Calculated properties

Task: estimate the r2SCAN meta-GGA result for Sr₄TiTa₃O₁₂ (100) in Cmmm, orthorhombic.
Answer: surface energy σ 1.3 J m⁻²

Task: estimate the r2SCAN meta-GGA result for HoTaC₂ (101̄4) in R3̄m, rhombohedral.
Answer: surface energy σ 1.4 J m⁻²